DFT results

Calculations on Ga on Al's site next to a vacancy of N in wurtzite AlN in P63mc (net spin 1 μB at charge +2 and 0 μB at charge +1) with HSE (remark: such values missed their lab check) yield an E_rel (q = +2, from the q = +1 geometry) of 1.05 eV, a Huang–Rhys factor in charge state +2, starting from the geometry of charge state +1 of 34, an effective mode energy in charge state +2, one-dimensional +2/+1 configuration coordinate of 27 meV, an E_rel (q = +1, from the q = +2 geometry) of 1.20 eV, a Huang–Rhys factor in charge state +1, starting from the geometry of charge state +2 of 32 and an effective mode energy in charge state +1, one-dimensional +2/+1 configuration coordinate of 33 meV.

Calculations on a complex of a carbon-on-silicon antisite defect and a scandium-for-silicon substitution (C_Si–Sc_Si) in 4H-silicon carbide in P6_3mc, no. 186 (4H polytype, charge -1, C1 symmetry, atom: the defect's C, with 4 C as neighbours) with r²SCAN yield a largest eigenvalue of the on-site force-constant matrix (all other atoms held fixed) of 24.6 eV/Å², a middle eigenvalue of the on-site force-constant matrix with all other atoms held fixed of 19.9 eV/Å² and a self-force constant along the softest principal axis with the rest of the lattice frozen of 19.5 eV/Å².

Calculations on titanium at an interstitial site (Ti_i) in cubic gallium arsenide (charge +2, spin 1, about C3v symmetry, nucleus: Ti with 4 Ga at 2.66 to 2.71 Å and 6 As at 2.79 to 2.87 Å, part of the defect and with the most spin) with DD-PBE0 on HSE06 geometries (remark: not checked against measurements) yield a quadrupole coupling constant eQV_zz/h for titanium-47 of 24.2 MHz.

With r²SCAN, we obtain for the Zn impurity at a coherent Ir(111)–Ru(0001) interface (1 solute per 0.77 nm², 1:1 surface unit cell match, twist angle 0°, Ru strain 0.5% and 0.5%) (remark: not checked against measurements; an idealized interface, with no sites tried inside the Ru) an E_seg at the most favorable segregation site, relative to a substitutional site in bulk Ir (negative if bound) of -0.01 eV.

Calculations on the reaction O-H* + O-Ga(NMe2)2* → (O)2Ga(NMe2)* + HNMe2 (later ligand exchange; following O-H* + Ga(NMe2)3 → O-Ga(NMe2)2* + HNMe2; the grafted Ga is bonded to one O and one OH of the surface) on hydroxylated (010) surface of β-Ga2O3 with terminal and bridging OH densities of 5.8 and 5.8 nm⁻², respectively (1.37 nm² surface cell) with transition-state theory on r2SCAN+rVV10 (remark: this method missed its lab check on barriers; other bonds change too; the products lie above the transition state) yield a base-10 logarithm of the rate constant (s⁻¹) at 100 °C, with an intermediate as the initial state of 7.1, a base-10 logarithm of the rate constant (s⁻¹) at 200 °C, with an intermediate as the initial state of 8.3, a base-10 logarithm of the rate constant (s⁻¹) at 300 °C, with an intermediate as the initial state of 9.1 and a base-10 logarithm of the rate constant (s⁻¹) at 400 °C, with an intermediate as the initial state of 9.7.

Calculations on O vacancy near the amorphous La2O3/amorphous SiO2 interface (interface 2, depth 2.2 Å into a-La2O3, 4 lanthanum neighbors) with HSE (remark: one site in one model; shallow levels aren't counted; a nearby site is lower; a lower state of another sort isn't counted; a lower structure may be missing) yield a most stable defect charge state with the Fermi energy at the amorphous La2O3 valence-band edge of 2 e and a stable charge state with the Fermi level at the conduction band minimum of a-La2O3 of 0.00 e.

With RPBE on r2SCAN geometries, we obtain for a recoiling Ga atom in GaN in P63mc (wurtzite structure, bonded to 4 N, 192-atom cell at 0 K, kicked about 3° off [0001], 3° from pointing at a bonded neighbour, on a line that passes 0.1 Å from the N atom 1.9 Å ahead, one trajectory after a recoil of 42.8 eV) (remark: not checked against measurements) a stored defect energy after relaxation of 7.69 eV.

With DD-RSH-CAM, we obtain for a lead-for-cadmium substitution (Pb_Cd) in cubic cadmium telluride a photoluminescence linewidth at room temperature for recombination of a conduction-band electron with the defect in charge state +1 of 0.27 eV.

Calculations on wurtzite Al0.67Sc0.33N with substitutional Zn (2.08% of cations) and substitutional O (2.08% of anions) (zero stress, single Al31Sc16ZnN47O SQS, lowest-energy unconstrained switching path found, 48 f.u. reversed) with GGA-PBEsol (remark: not checked against measurements) yield an energy barrier for polarization reversal of 55.8 meV per formula unit.

Calculations on a bilayer of SnSSe (Se-Sn-S from the bottom) on SnSSe (S-Sn-Se from the bottom) in AbC BcA stacking (bottom-up stacking notation, uppercase anions) with optB86b-vdW (remark: not checked against measurements) yield a calculated E_g of 0.58 eV.

With r²SCAN, we obtain for a Ga vacancy with added 3 H near the interface of amorphous SiO2 on amorphous InGaZnO4 (2.6 Å into the amorphous InGaZnO4 from interface 1) (remark: one site in one model; includes a wider rearrangement of the stack; not checked against measurements) a binding energy (positive if bound) relative to 3 separate atoms of interstitial H 6.0 Å into the amorphous InGaZnO4, Fermi level at mid-gap of amorphous InGaZnO4 of 1.99 eV and an interstitial-H binding energy (positive if bound) relative to 3 separate H_i 6.0 Å into amorphous InGaZnO4, Fermi energy at the a-InGaZnO4 CBM of 1.99 eV.

With harmonic transition-state theory on optB88-vdW//rev-vdW-DF2, we obtain for the reaction Ta((CH3)3CN)(N(CH3)2)(NH)* + H* → Ta((CH3)3CN)(NH)* + HN(CH3)2* on N-terminated ε-TaN(10-11) (remark: the same calculation in rev-vdW-DF2 missed its lab check on barriers; the saddle is only one stage's, and another may be higher; DFT didn't follow the whole path) a common logarithm of the rate constant of the forward reaction in s⁻¹ per site, at 200 °C and unit coverages of -14.0, a common logarithm of the rate constant of the forward reaction in s⁻¹ per site, at 300 °C and unit coverages of -9.2, a common logarithm of the rate constant of the forward reaction in s⁻¹ per site, at 400 °C and unit coverages of -5.8 and a log10 k_b (s⁻¹ per site, unit coverages) at 300 °C of 2.4.

With r2SCAN on HSE06 geometries, we obtain for a complex of a gallium-for-zirconium substitution and a nitrogen-for-oxygen substitution (Ga_Zr–N_O) in monoclinic zirconia in P2_1/c, no. 14 (charge -1, spin 1/2, on the O site with 3 Zr at a mean 2.09 Å, about C1 symmetry, nucleus: Zr with 6 O at 2.04 to 2.27 Å and 1 N at 2.20 Å, 2.2 Å from the atom with the most spin) (remark: this charge is never the stable one; the isotropic part lacks core polarization; in a test radical the isotropic part was over 25% off the all-electron value) a Zr-91 spin-dipolar hyperfine constant A_dip (A∥ = A_iso + 2A_dip) of -0.99 MHz.

With PBEsol on HSE06 geometries, we obtain for an indium-for-hafnium substitution (In_Hf) in polar orthorhombic hafnium oxide in Pca2_1, no. 29 (0 charge state, S = 1/2, symmetry close to C1) (remark: a lower, rearranged state exists; the electron may be partly the host's own) an integrated spin density summed over all Hf sites of -0.03 electrons, an integrated spin density summed over all In sites of 0.00 electrons and an integrated spin density summed over all O sites of 1.02 electrons.

Calculations on a C atom (in a molecule with no bond to the surface; bonded to N and 2 C; C-N 1.37 Å, C-C 1.40 to 1.41 Å) of intact adsorbed benzotriazole on (101)-oriented α-cristobalite SiO2 with surface concentrations of 2.4 × 10¹⁴ OSi(CH3)3/cm² and 2.4 × 10¹⁴ OH/cm² (surface coverage 0.61 nm⁻²) with r2SCAN ΔSCF on r2SCAN+rVV10 geometries (remark: not checked against measurements; one of several forms of this termination) yield a core-level C 1s binding-energy shift (relative to C bonded to N and 2 C in gaseous benzotriazole, 1.38, 1.40 and 1.41 Å from its heavy neighbours) of -0.65 eV, an initial-state part of the C 1s shift (relative to C bonded to N and 2 C in gaseous benzotriazole, 1.38, 1.40 and 1.41 Å from its heavy neighbours) of 0.15 eV and a final-state (screening) part of the C 1s shift (relative to C bonded to N and 2 C in gaseous benzotriazole, 1.38, 1.40 and 1.41 Å from its heavy neighbours) of -0.80 eV.

Calculations on a selenium-for-oxygen substitution (Se_O) in ordered Hf0.5Zr0.5O2 in P2_1, no. 4 (ordered alloy, substitution at a 2a site surrounded by 2 zirconium, 1 hafnium and 1 oxygen atoms, on average 2.21 Å away) with DD-RSH-CAM (remark: this charge state isn't settled) yield a distance between Se and its nearest neighbor Zr in the -1 charge state of 2.43 Å, a distance of the Se atom from the lattice site, charge -1 of 0.45 Å, a distance between Se and its nearest neighbor Zr in the -2 charge state of 2.44 Å and a distance of the Se atom from the lattice site, charge -2 of 0.34 Å.

Calculations on an ordered monolayer of the phosphonic acid C12H27O3P (R-PO(OH)2 → RPO3H* + H*, R = dodecyl, H* on a surface anion) on uncoated rutile-phase GeO2(110) (4.2 molecules/nm², 3 per cell) with optB88-vdW on rev-vdW-DF2 geometries (remark: this kind of calculation missed its lab check; sensitive to the slab's thickness; such changes were mostly too negative; not every molecule is bonded to the surface; a proton has passed between the heads, so the equation gives their average form) yield a change in work function after coating, taken as the vacuum-level step with band bending neglected of -2.05 eV.

Calculations on equiatomic iron-cobalt in Pm-3m, no. 221 (fully relaxed (112)[-1-11] shear deformation) with GGA-PBEsol yield a min. phonon freq. (14% shear strain, small-supercell q-points, excl. Γ acoustic modes, imaginary if < 0) of 1.72 THz.

Calculations on an O atom (bonded to 4 In at 2.11 to 2.41 Å) in In2O3 in the amorphous phase (quenched, defect-free, sample ID 6) with r²SCAN (remark: such values missed their lab check; a learned potential made the glass) yield a ¹⁷O quadrupolar coupling constant C_Q of 3.79 MHz and an EFG asymmetry parameter η of 0.33.

With harmonic transition-state theory on RPBE//rev-vdW-DF2, we obtain for the elementary step Si3H8* → SiH3SiH2SiH2* + H* on CoSi2(111) (Si termination) with 1,4-diisopropyl-1,4-diazabutadiene pre-adsorbed at 0.7 per nm² (1.49 nm² cell, iPr-dad: 1,4-diisopropyl-1,4-diazabutadiene) (remark: an adsorbed state may be short-lived) a log10 k_b (s⁻¹ per site, unit coverages) at 300 °C of 1.1.

Calculations on Co on Al's site in alpha-Al2O3 in R-3c (charge -1, spin 3/2, about C3 symmetry) with DD-PBE0 on HSE06 geometries yield an integrated spin density summed over all Al sites of 0.01 electrons, an integrated spin density summed over all Co sites of 2.74 electrons and an integrated spin density summed over all O sites of 0.26 electrons.

Calculations on Ir(EtCp) adsorbed on Ir(100) with rev-vdW-DF2 yield a Bader net charge Q_ads of 0.29 e, a ΔWF on adsorption, 1.19 nm² per adsorbate of -1.27 eV and an ω_max of the adsorbate (harmonic) of 3159 1/cm.

With r2SCAN + Landauer transport, we obtain for manganese at a Σ3 (112)[1-10] symmetrical tilt grain boundary in face-centered cubic rhodium (on Rh sites, solute coverage 5.65 atoms/nm²) (remark: this method missed its lab check on pure metals' clean boundaries; the solute hardly binds there; the solute's site lies off the boundary plane; what a magnetic solute adds depends strongly on the functional; may not be converged) a spin-up areal resistance of 0.966 fΩ m² and a RA_↓ of 1.45 fΩ m².

Calculations on a complex of a magnesium-for-boron substitution and a silicon-for-boron substitution (Mg_B–Si_B) in h-boron nitride (at the measured lattice, charge +1, spin 1/2, about C1 symmetry, nucleus: Mg with 4 N at 1.92 to 2.19 Å, part of the defect, 2.0 Å from the atom with the most spin) with r2SCAN on HSE06 geometries (remark: the isotropic part lacks core polarization) yield an A_iso(²⁵Mg) of 6.27 MHz and a b(²⁵Mg) = (A∥ − a)/2 of -0.72 MHz.